DFT results

Task: estimate the DFT-PBEsol result for hexagonal Fe1 Ge1 Ta1 in No. 186.
Answer: polycrystalline transverse sound velocity 2.689 km s⁻¹ and Debye temperature from elastic wave velocities 369.5 K

Task: estimate the PET-MAD-S 1.6 (machine-learned potential) result for BaRa3Te4 in Pm-3m.
Answer: polycrystalline transverse sound velocity 1.509 km s⁻¹ and Debye temperature from elastic wave velocities 138.5 K

Q: What does PET-OMat-S (machine-learned potential) give for monoclinic Ag1 Cd2 Cu3 I8 in No. 5?
A: The polycrystalline transverse sound velocity is 1.214 km s⁻¹ and the Debye temperature from elastic wave velocities is 122.5 K.

Task: estimate the PET-MAD-S 1.6 (machine-learned potential) result for monoclinic S2 Se2 Sn1 Zn2 in No. 3.
Answer: polycrystalline transverse sound velocity 2.355 km s⁻¹ and Debye temperature from elastic wave velocities 270.4 K

Q: What does DFT-r2SCAN give for tetragonal Ag1 Al1 Cd1 Hg1 Te4 in No. 82?
A: The polycrystalline transverse sound velocity is 1.608 km s⁻¹ and the Debye temperature from elastic wave velocities is 167.6 K.

Task: estimate the MACE-MPA-0 (machine-learned potential) result for Cs4AcY3Te8 in C2/m.
Answer: polycrystalline transverse sound velocity 1.707 km s⁻¹ and Debye temperature from elastic wave velocities 162.6 K

Task: estimate the DFT-r2SCAN result for tetragonal ordered Cs₀.₅K₀.₅MgSb₀.₂₅As₀.₇₅ in No. 107.
Answer: polycrystalline transverse sound velocity 1.955 km s⁻¹ and Debye temperature from elastic wave velocities 205.6 K

Q: What does PET-OMat-S (machine-learned potential) give for monoclinic ordered ZrSn₀.₃₇₅Si₀.₁₂₅Ge₀.₅ in No. 8?
A: The polycrystalline transverse sound velocity is 2.676 km s⁻¹ and the Debye temperature from elastic wave velocities is 325.2 K.

Task: estimate the SevenNet-l3i5 (machine-learned potential) result for cubic Al1 Cu12 Li3 in No. 229.
Answer: polycrystalline transverse sound velocity 2.187 km s⁻¹ and Debye temperature from elastic wave velocities 319.0 K

Q: What does PET-MAD-S 1.6 (machine-learned potential) give for tetragonal Ag2 In1 S4 Tl1 in No. 82?
A: The polycrystalline transverse sound velocity is 1.445 km s⁻¹ and the Debye temperature from elastic wave velocities is 166.2 K.

Task: estimate the SevenNet-l3i5 (machine-learned potential) result for rhombohedral Al2 As2 Ga4 N3 P1 in No. 146.
Answer: polycrystalline transverse sound velocity 2.290 km s⁻¹ and Debye temperature from elastic wave velocities 302.3 K

Q: What does DFT-r2SCAN give for monoclinic C1 Ge3 Si9 Sn1 in No. 8?
A: The polycrystalline transverse sound velocity is 4.208 km s⁻¹ and the Debye temperature from elastic wave velocities is 512.2 K.